Simulation summary

r2SCAN meta-GGA run on Fe5Ni3 (Cmmm), (401) surface finished: surface energy = 2.29 J/m²
r2SCAN meta-GGA run on orthorhombic Gd4Mo4O11(011) surface (Pbam, no. 55) finished: surface energy = 1.85 J/m²
r2SCAN meta-GGA run on trigonal CaZn7O8(21-30) surface (P3m1, no. 156) finished: surface energy = 0.99 J/m²
r²SCAN+rVV10 run on monoclinic Ga2Se5(10-1) surface (C2/m, no. 12) finished: surface energy = 0.17 J/m²
r2SCAN meta-GGA run on hexagonal La5CuBi3(11-20) surface (P63/mcm, no. 193) finished: surface energy = 0.77 J/m²
r2SCAN meta-GGA run on double perovskite Sr2CaUO6(010) surface finished: surface energy = 1.12 J/m²
r2SCAN meta-GGA run on monoclinic Bi5Fe2O12(001) surface (C2/m, no. 12) finished: surface energy = 0.36 J/m²
r²SCAN+rVV10 run on cubic Y3Cu3Sb4(321) surface (I-43d, no. 220) (remark: may be polar) finished: surface energy = 1.33 J/m²